formula	symmetry	functional	remark	ΔE_mix vs. Fd-3m Mg₂NF and Fd-3m Mg₂NH [meV per atom]
Mg4N2HF	Imma	PET-MAD-S 1.6 (machine-learned potential)	doubtful: the cell and its end members may not have kept one structure	4.546